At the HSE06 at r2SCAN's lattice level, a missing gallium atom next to oxygen replacing phosphorus in zincblende gallium(III) phosphide (defect charge 0, point group C3v) shows an average O–Ga bond length (3 bonds of the defect O, 64-site supercell, single k-point) of 1.988 Å.
At the r2SCAN ΔSCF on r2SCAN+rVV10 geometries level, a C atom (bonded to 3 H and N; one of 4 alike) of intact adsorbed W(NtBu)2(NMe2)2 on bare (0001) face of beta-Si3N4 (coverage 0.67 × 10¹⁴ cm⁻²) (remark: not checked against measurements; the surface is metastable, as it has a lower form; partly dissociated, with a bond stretched by over 18%) shows a core-level C 1s binding-energy shift relative to C bonded to 3 H and N in gaseous W(NtBu)2(NMe2)2 of 0.17 eV, an initial-state part of the C 1s shift (relative to C bonded to 3 H and N in gaseous W(NtBu)2(NMe2)2) of 1.32 eV and a final-state (screening) part of the C 1s shift (relative to C bonded to 3 H and N in gaseous W(NtBu)2(NMe2)2) of -1.15 eV.
At the r2SCAN on HSE06 geometries level, germanium replacing aluminum next to germanium replacing aluminum in 2H-aluminum nitride (charge +1, spin 1/2, about Cs symmetry, nucleus: N with 3 Al at 1.90 to 1.91 Å and 1 Ge at 1.94 Å, 1.94 Å from the atom with the most spin, mean of 2 alike) (remark: this charge is never the stable one; in a test radical the isotropic part was over 25% off the all-electron value) shows a ¹⁴N isotropic hyperfine coupling constant of 38.3 MHz and a ¹⁴N dipolar HFCC A_dip (A∥ = A_iso + 2A_dip) of 2.96 MHz.
At the PBEsol ΔSCF on r2SCAN+rVV10 geometries level, a surface Hf atom (bonded to 4 O, and to O of the adsorbate; 0.9 Å below the adsorbate-free surface's top heavy atom) beside intact adsorbed iPrOH on bare monoclinic HfO2(001) (coverage 0.95 per nm²) (remark: its lab check passed, but had no case like this; the surface is metastable, as it has a lower form; its calibration, in a metal, may not carry over; at best metastable, as a reacted form is lower; a bond of the surface opens; less sure for a transition metal in a compound) shows a Hf 4f7/2 binding energy (referenced to the vacuum level of the adsorbate-free surface, calibrated to one measured line) of 22.02 eV.
At the HSE06 hybrid DFT level, Mn on Ga's site next to a vacancy of N in wurtzite GaN [P63mc] (charge +2, spin 3/2, about Cs symmetry, nucleus: Ga with 3 N at 1.89 Å, 3.45 Å from the atom with the most spin) (remark: may be spin-contaminated; the isotropic part lacks core polarization) shows a ⁶⁹Ga principal hyperfine coupling constant (smallest in magnitude) of 5.77 MHz, a middle principal value of A(⁶⁹Ga) by magnitude of 6.29 MHz and a largest-magnitude principal value of the ⁶⁹Ga hyperfine tensor of -15.9 MHz.
At the r2SCAN with HSE06 band edges + a hydrogenic model with r2SCAN's band mass level, interstitial copper in cubic Mg1 Se8 Zn7 [F-43m] (alloy with ordered site occupancies) (remark: a lower state may be missing; less sure for a partly filled d or f shell; the host's gap may be too narrow) shows an E(+1/0) - E_VBM of 2.47 eV and an E_CBM - E(+1/0) of 0.02 eV.
At the HSE06 on r2SCAN geometries level, the 12 Zn atoms in amorphous gallium zinc oxide with an atomic Ga:Zn ratio of 5:1 (melt-quench model no. 3, without defects) (remark: such values missed their lab check; a learned potential made the glass) shows an average magnitude of the ⁶⁷Zn quadrupole coupling constant C_Q over all Zn atoms of 20.2 MHz, a mean zinc-67 quadrupolar coupling magnitude C_Q for the 7 atoms with 4 oxygen nearest neighbours of 19.8 MHz and a mean zinc-67 quadrupolar coupling magnitude C_Q for the 4 atoms with 5 oxygen nearest neighbours of 20.1 MHz.
According to rev-vdW-DF2, the elementary step CNH* → NH* + C* on Ti5Si3(0001) with mixed Si/Ti termination (remark: this method missed its lab check; the program warned about an electronic state; an adsorbed atom has sunk below the surface; no saddle was found on the path) has an activation energy along the proposed path, from the adsorbed reactant of 0.01 eV.
At the HSE06//r2SCAN+rVV10 level, initially bare α-MoO3(010), after adsorbing 10.8 HCl per nm² (1.29 nm² cell) (remark: a rebuilt layer, which a real surface needn't reach; the slab may be too thin) shows a valence band edge of the top half of the slab, referenced to the vacuum level of -8.45 eV and a lowest unoccupied state in the upper half of the slab, referenced to the vacuum level of -6.29 eV.
According to G0W0@ωB97X-D3(BJ)//ωB97X-D3(BJ), gaseous Ga(SiH3)2 (name: bis(silyl)gallium) (remark: not checked against measurements) has a vertical ionization energy from occupied level 1 (counted from the HOMO, degenerate levels as one) of 7.2 eV, a vertical ionization energy from occupied level 2 (counted from the HOMO, degenerate levels as one) of 9.1 eV, a vertical ionization energy from occupied level 3 (counted from the HOMO, degenerate levels as one) of 9.5 eV, a vertical ionization energy from occupied level 4 (counted from the HOMO, degenerate levels as one) of 12.5 eV, a vertical ionization energy from occupied level 5 (counted from the HOMO, degenerate levels as one) of 12.9 eV and a vertical ionization energy from occupied level 6 (counted from the HOMO, degenerate levels as one) of 13.6 eV.
According to r2SCAN meta-GGA, cubic diamond (Fd-3m) with 0.781% substitution of C by Bi (dopant density 1.4×10²¹ cm⁻³) (r2SCAN cell size and shape kept as before doping, periodically spaced neutral dopants, local point group -43m) (remark: not checked against measurements) has a mean Bi nearest-neighbour bond length of 1.933 Å, a Bi off-center displacement of 0.00 Å and an average first-shell distance around the replaced atom in the undoped lattice of 1.541 Å.
According to HSE06 ΔSCF on r2SCAN geometries, a hydroxyl's O at an O vacancy holding two H (charge +2) in amorphous In-Zn oxide (In:Zn = 1:5) (remark: a learned potential made the glass; some sites include a lasting rearrangement of the glass) has a dispersion (1 s.d.) of oxygen 1s core-level shifts among 6 sites of 0.49 eV.